Calculated properties

- Hg3ZnS2Te2 in P3m1: SevenNet-0 (machine-learned potential) volume 30 A^3/atom
- Eu2Mn6Co8Ga3 in R-3m: PBE+U volume 14 A^3/atom
- AgBC₄PN₃ in R3m, uniaxial strain ∥ [112̄0]: +2.4%: r2SCAN volume 20 A^3/atom
- ZrNbCu₂Sn₄ in Cm, under 4 GPa pressure: r2SCAN+rVV10 computed band gap E_g 0.0 eV